Calculated properties

Q: What does PBEsol give for As2 Ba1 O8 Zr1 (space group C2/m) (remark: without LO-TO splitting)?
A: The highest-frequency Γ mode without LO–TO splitting is 927 1/cm.

Task: estimate the PET-OMat-S (machine-learned potential) result for the Sc-Cu-Ga compound Sc2Cu3Ga (space group R-3m) (remark: without LO-TO splitting).
Answer: highest-frequency Γ mode without LO–TO splitting 271 1/cm

Q: What does CHGNet 0.3.0+D3(BJ) (machine-learned potential) give for yttrium titanium molybdenum oxide (Y2TiMoO8) (space group I-4) (remark: without LO-TO splitting)?
A: The highest-frequency Γ mode without LO–TO splitting is 815 1/cm.

Q: What does PBEsol give for LaAuGaAl2 (space group Imm2) (remark: without LO-TO splitting)?
A: The highest-frequency Γ mode without LO–TO splitting is 344 1/cm.